First-principles data

* F-covered α-cristobalite SiO2(101) (F coverage = 4.9 nm⁻²), Cl atom (bonded to Al; one of 3 alike) of intact adsorbed AlCl3, 0.61 nm⁻² coverage: PBEsol ΔSCF on r²SCAN+rVV10 geometries (remark: its lab check passed, but had no case like this) core-level Cl 2p3/2 binding energy (from the vacuum level of the adsorbate-free surface, calibrated to one measured line) 205.12 eV
* F on O's site in amorphous In-Ga-Zn oxide (In:Ga:Zn = 2:3:1), at an O site originally bonded to Ga at 1.87 Å, Ga at 2.04 Å, In at 2.26 Å, In at 2.41 Å, Fermi level at the conduction band minimum, against ½F2 and ½O2: DFT (r2SCAN) (remark: a learned potential made the glass; not checked against measurements; one site in one model; may include the glass's own relaxation) formation energy (charge +1) -0.82 eV
* paratellurite (tellurium dioxide), Na in an interstitial position: hybrid DFT (HSE06) (remark: this charge state isn't settled) distance from the Na atom to its nearest neighbour, O (charge -1) 2.16 Å
* CCC(a) → C2(a) + C(a) on the iridium (111) surface: r²SCAN+rVV10//rev-vdW-DF2 (remark: the same calculation in rev-vdW-DF2 missed its lab check) activation barrier from the adsorbed reactant 1.03 eV
* the gas-phase reaction SiH2(NMe2)2 → SiH2(NMe2) + NMe2: a collision-limit estimate on ωB97M-V//PBE0-D3(BJ) (remark: not checked against measurements) log10 of an upper bound on the high-pressure rate constant in s⁻¹ (200 °C) -23.0, log10 of an upper bound on the high-pressure rate constant in s⁻¹ (300 °C) -15.4, log10 of an upper bound on the high-pressure rate constant in s⁻¹ (400 °C) -10.1
* tetragonal polymorph of ZrO2 (P42/nmc) with cerium replacing 12.5% of the host cations, on a (111) polar-phase template at +2% epitaxial strain, in its own energetically favored orientation, one Zr28Ce4O64 quasirandom configuration: r²SCAN+rVV10 (remark: the tetragonal cell is distorted, and is tetragonal only on average) mean Bader charge of Ce 2.42 e, mean Bader charge of Zr 2.69 e, mean Bader charge of O -1.33 e
* S at the coincidence interface of Cu(111) with Al-terminated wurtzite AlN(0001), one solute atom per 0.72 nm², matched at 13:9 surface cells, rotated by 13.9°, AlN strained by -2.2% and -2.2%: RPBE (remark: not checked against measurements; an idealized interface, with no sites tried inside the AlN) segregation energy from a substitutional site in bulk Cu (negative if bound) (most stable site) -1.21 eV
* Co(tmeda)(CH3)Cl adsorbed on Al/Co-terminated CoAl(110), tmeda: tetramethylethylenediamine: rev-vdW-DF2 (remark: some starts fell apart, so it may be short-lived) shortest bond from adsorbate Cl to surface Al 2.72 Å, Co-C bond length within the adsorbate 1.93 Å, longest C-H bond length within the adsorbate 1.26 Å, Co-N bond length within the adsorbate 2.18 Å, longest C-N bond length within the adsorbate 1.49 Å, C-C bond length within the adsorbate 1.52 Å
* pristine GaAs(110), surface Ga atom (bonded to 3 As, and to Cl of the adsorbate; 0.2 Å below the adsorbate-free surface's top heavy atom) beside reacted SiCl4 (split into Cl3Si (on As) and Cl (on Ga)), 0.74 nm⁻² coverage: PBEsol ΔSCF on r²SCAN+rVV10 geometries (remark: its lab check passed, but had no case like this; other products may be lower) core-level Ga 2p3/2 binding-energy shift (relative to the substrate's own line) 0.17 eV
* N2H4* → NH2NH* + H* on Mo(110) already carrying 7.1 × 10¹⁴ NH/cm², 1.12 nm² of surface per periodic cell: optB88-vdW//rev-vdW-DF2 (remark: the same calculation in rev-vdW-DF2 missed its lab check on clean surfaces' barriers; the layer has a lower arrangement that the search missed; the layer rearranges into a higher form than its reference, and a lower one may exist; the search may have missed a lower arrangement of the layer) activation barrier from the adsorbed reactant 0.67 eV, energy of the transition state less that on the clean surface, both relative to the gas 0.71 eV
* polar orthorhombic (Pca21) ZrO2 with Y on 6.25% of the cation sites and compensating vacancies on 1.56% of the O sites, clamped to the polar phase's (001) plane at 0% biaxial strain, in its own lowest orientation, one quasi-random Zr30Y2O63 cell: DFT-PBEsol (remark: not checked against measurements) calculated band gap (counting any defect levels) 3.34 eV
* a stack of amorphous Y2O3 on amorphous SiO2, interface 2: hybrid DFT (HSE06) (remark: one small model of the interface; this method missed its lab check) valence band offset (VBM of amorphous Y2O3 less that of amorphous SiO2) 1.88 eV, conduction band offset (CBM of amorphous SiO2 less that of amorphous Y2O3) 0.43 eV
* van der Waals stack of 8 MoS2 monolayers in AbA BcB CaC AbA BcB CaC AbA BcB registry, registry given bottom first, anions in caps: rev-vdW-DF2 (remark: not checked against measurements) mean electrostatic potential at layer 2's atoms minus layer 1's (from the bottom) -53.2 mV, mean electrostatic potential at layer 3's atoms minus layer 2's (from the bottom) -63.3 mV, mean electrostatic potential at layer 4's atoms minus layer 3's (from the bottom) -63.2 mV, mean electrostatic potential at layer 5's atoms minus layer 4's (from the bottom) -63.4 mV, mean electrostatic potential at layer 6's atoms minus layer 5's (from the bottom) -63.3 mV, mean electrostatic potential at layer 7's atoms minus layer 6's (from the bottom) -63.4 mV
* C vacancy near the interface of SiO2 on 4H-SiC(11-20), in 4H-SiC, d = 5.3 Å from interface 2, site CN = 4 (Si): hybrid DFT (HSE06) (remark: one site in one model; this method missed its lab check) isotropic Si-29 hyperfine coupling of the atom with the most spin (charge state -1) -319.5 MHz
* WCl5⁻ formation through loss of neutral CF3 in DEA to gaseous W(CF3)Cl5: PBE0-D3(BJ)//ωB97X-D3(BJ) (remark: not checked against measurements) thermochemical threshold energy at 0 K -2.51 eV
* neutral Be atom interacting with a neutral W atom in vacuum, for the lowest-energy unrestricted determinant found: scalar-relativistic CCSD(T) (remark: unlike r2SCAN's) net number of unpaired spins (0.25 Å apart) 2, net number of unpaired spins (0.3 Å apart) 2, net number of unpaired spins (0.35 Å apart) 2